{"compound": "rhombohedral BiCuF6 (01-12) surface", "space_group": "R-3", "system": "F termination above 2 F", "method": "r2SCAN", "surface relaxation Δz of the outer F atoms (relative to the slab center, outward positive) [Å]": -0.42}
{"compound": "orthorhombic SmAuAl (101) surface", "space_group": "Pnma", "system": "Sm2Au termination above Al", "method": "r2SCAN", "E_surf [J/m2]": 1.06}